* double perovskite Sr2AlTaO6 [Fm-3m], at 5 GPa: DFT (PBEsol) (remark: without LO-TO splitting) highest optical phonon frequency at Γ 889 cm^-1
* Sc₃Pb intermetallic [P6₃/mmc, No. 194]: HSE06 hybrid DFT formation energy per atom -0.3 eV per atom
* barium strontium telluride BaSrTe₂ [R3̄m, No. 166], +1.5% uniaxial strain along [11-20]: r2SCAN meta-GGA energy relative to the unstrained structure 1.175 meV atom⁻¹, longitudinal stress in uniaxial tension (+) or compression (−) 0.616 GPa
* S₃SeTiW [P3m1, No. 156]: GFN1-xTB (tight binding) (remark: doubtful: it relaxed to a cell whose proportions differ from the given one's by over 8%) lowest optical-branch frequency at the BZ center (negative for an imaginary mode) 16.75 cm^-1
* B2 cobalt aluminide [Pm3̄m, No. 221], +3% biaxial strain in the (111) plane: HSE06 hybrid DFT density of electronic states g(E) within roughly 0.2 eV on either side of the Fermi level 0.214 states/eV per atom, mean Fermi speed 3.442 10⁵ m/s, energy relative to the unstrained structure 28.11 meV atom⁻¹, ⟨σ∥⟩ (tension positive) 12.79 GPa
* WAl₂Cu intermetallic [P4/mmm, No. 123]: DFT (PBEsol) (remark: doubtful) mean Fermi speed 5.884 10⁵ m/s
* CoCu2Al3 [C2/m]: HSEsol calculated VBM–CBM gap 0.0 eV
* Sc₂Pt₄ZnCd intermetallic [Cmmm, No. 65]: rSCAN (remark: doubtful: it includes the strain energy of another functional's geometry) formation energy per atom -1.0 eV per atom